Simulation summary

Crystal & Symmetry & Method & Enthalpy of mixing ΔH_mix from the Cc end members In2GaSb3 and Al2GaSb3 [meV per atom] \\
\hline
AlInGaSb3 & P1 & PBE & 2.878 \\